First-principles data

1. HfS2Te2V (P-3m1, no. 164): rVV10+SOC magnetization M 0.22 μ_B/atom
2. Ti2CSi (P63/mmc), +1% biaxial strain in the (0001) plane: DFT (PBEsol) lowest zone-centre optic mode frequency (negative when imaginary) 121.3 cm-1